Calculated properties

potassium tantalum telluride KTaTe$_2$ (P6$_3$/mmc), temperature: 600, bands: hse06, doping: 20 by Boltzmann transport at a constant relaxation time (r2SCAN's bands fitted to HSE06's, with spin-orbit coupling) -> CRTA Seebeck coefficient α at a p-type carrier density of 10²⁰ cm⁻³ and 600 K 124 μV/K, hole m*$_{cond}$ at p = 10²⁰ cm⁻³ and 600 K 0.41 m0, p-type Fermi surface complexity factor N$_v$*K* at 10²⁰ cm⁻³ and 600 K 1.4, power factor S²σ at optimal hole doping at 600 K for a relaxation time of 10 fs 11.7 μW/(cm K²), peak thermoelectric power factor (PF) for holes along the most favourable axis at 600 K with a constant relaxation time of 10 fs 17.2 μW/(cm K²), best-to-worst-axis S²σ ratio at 600 K, at the hole concentration that maximizes the best-axis S²σ 11.3
potassium gold antimonide K$_3$Au$_3$Sb$_2$ (R$\bar{3}$m), temperature: 600, bands: hse06, doping: 20 by Boltzmann transport at a constant relaxation time (r2SCAN's bands fitted to HSE06's, with spin-orbit coupling) -> CRTA Seebeck coefficient α at a p-type carrier density of 10²⁰ cm⁻³ and 600 K 231 μV/K, hole m*$_{cond}$ at p = 10²⁰ cm⁻³ and 600 K 0.68 m0, p-type Fermi surface complexity factor N$_v$*K* at 10²⁰ cm⁻³ and 600 K 2.8, power factor S²σ at optimal hole doping at 600 K for a relaxation time of 10 fs 44.0 μW/(cm K²), peak thermoelectric power factor (PF) for holes along the most favourable axis at 600 K with a constant relaxation time of 10 fs 79.4 μW/(cm K²), best-to-worst-axis S²σ ratio at 600 K, at the hole concentration that maximizes the best-axis S²σ 2.8
lithium strontium nitride Li$_4$SrN$_2$ (I4$_1$/amd), temperature: 600, bands: hse06, doping: 20 by Boltzmann transport at a constant relaxation time (r2SCAN's bands fitted to HSE06's, with spin-orbit coupling) -> CRTA Seebeck coefficient α at a p-type carrier density of 10²⁰ cm⁻³ and 600 K 369 μV/K, hole m*$_{cond}$ at p = 10²⁰ cm⁻³ and 600 K 5.62 m0, p-type Fermi surface complexity factor N$_v$*K* at 10²⁰ cm⁻³ and 600 K 0.6, power factor S²σ at optimal hole doping at 600 K for a relaxation time of 10 fs 14.2 μW/(cm K²), peak thermoelectric power factor (PF) for holes along the most favourable axis at 600 K with a constant relaxation time of 10 fs 18.9 μW/(cm K²), best-to-worst-axis S²σ ratio at 600 K, at the hole concentration that maximizes the best-axis S²σ 2.9